adsorbate-free Mo (110) facet, C atom (bonded to 2 H, C and Ru; one of 2 alike) of intact adsorbed tricarbonyl(2,3-dimethylbutadiene)ruthenium, coverage = 0.89/nm2 | r²SCAN ΔSCF on r²SCAN+rVV10 geometries (remark: not checked against measurements; at best metastable, as a reacted form is lower) | core-level C 1s binding-energy shift (relative to C bonded to 2 H, C and Ru in gaseous Ru(dmbd)(CO)3, after adding the adsorbate-free surface's work function) -1.51 eV | initial-state part of the C 1s shift (relative to C bonded to 2 H, C and Ru in gaseous Ru(dmbd)(CO)3, after adding the adsorbate-free surface's work function) 0.55 eV | final-state (screening) part of the C 1s shift (relative to C bonded to 2 H, C and Ru in gaseous Ru(dmbd)(CO)3, after adding the adsorbate-free surface's work function) -2.06 eV